compound, symmetry, system, functional, electronic DOS in a window of about ±0.4 eV centered on the Fermi energy [states/eV per atom]
CaAu₂Zn₂Ga₂, #166, "Al_{Zn} center, on 1 of 8 sublattice sites", DFT (PBEsol), 0.371
BaMg₆Zn₄, #187, -, DFT (PBEsol), 0.411